Simulation summary

crystal, symmetry, system, method, result
Ca4Al2Si2O11, C2, -, DFT (r2SCAN), average self-force constant of Ca 127 N/m; average self-force constant of Al 317 N/m; average self-force constant of Si 751 N/m; average self-force constant of O 274 N/m
CaLaAgTe3, P21/m, -, r2SCAN and r2SCAN+rVV10, low-frequency dielectric constant 15
GaCrS3, C2/c, -, DFT (r2SCAN), root-mean-square displacement of Ga along one axis at 298 K 0.084 Å; root-mean-square displacement of Cr along one axis at 298 K 0.073 Å; root-mean-square displacement of S along one axis at 298 K 0.090 Å
MgGaRhO4, #74, conduction electrons, HSE06+SOC, thermoelectric power at room temperature and a carrier density of 1e+18 cm⁻³ -412 μV K⁻¹; thermoelectric power at room temperature and a carrier density of 1e+19 cm⁻³ -221 μV K⁻¹; thermoelectric power at room temperature and a carrier density of 1e+20 cm⁻³ -74 μV K⁻¹; thermoelectric power at room temperature and a carrier density of 1e+21 cm⁻³ -50 μV K⁻¹